DFT results

cyclo[C(CHCH₃)CHCHCHCH]* → cyclo[C(CHCH₂)CHCHCHCH]* + H* on CsCl-type RuSi(110) with mixed Ru/Si termination; rev-vdW-DF2 (remark: not checked against measurements); ΔE of reaction with adsorbates at infinite separation: 0.15 eV
gas-phase bond fission of WF₂Cl yielding WFCl + F; B2GP-PLYP-D3(BJ)//ωB97X-D3(BJ) (remark: not checked against measurements; a ground state's spin is unsure); bond dissociation energy at 0 K: 5.46 eV